First-principles data

LaYO3 (lanthanum yttriate) [P3m1] was studied in HSE06@PBE, where its calculated E_gap equals 5.9 eV.
ordered Mo0.5W0.5N [P-3m1] (-3.6% uniaxial strain parallel to [0001]) was studied in PW91, where its calculated E_gap equals 0.0 eV.
ordered CdSe0.5Te0.5 [P3m1] (biaxial ε∥ = -1%, (11-20) plane) was studied in HSE06@PBE, where its calculated E_gap equals 1.0 eV.
rock salt barium monotelluride (-1.5% uniaxial strain parallel to [111]) was studied in GLLB-SC, where its calculated E_gap equals 3.0 eV.
GaAl3PAs3 [Cm] (+0.8% uniaxial strain parallel to [010]) was studied in PBE0@PBE, where its calculated E_gap equals 2.7 eV.
alpha-disodium disulfide [P-62m] (-3% uniaxial strain parallel to [1-100]) was studied in HSE06@PBE, where its calculated E_gap equals 1.8 eV.
Li6F5Br [P2/m] (at 4 gigapascals) was studied in HSE06@PBE, where its calculated E_gap equals 4.7 eV.
Within PBE, Ni7Pd [Fm-3m] is found to have a calculated E_gap of 0.0 eV.